Calculated properties

Compound & Symmetry & Functional & Shortest Si–O distance [Å] & Shortest V–O distance [Å] & Shortest La–O distance [Å] \\
\hline
La4V5Si4O22 & C2/m & r2SCAN meta-GGA & 1.59 & 1.96 & 2.43 \\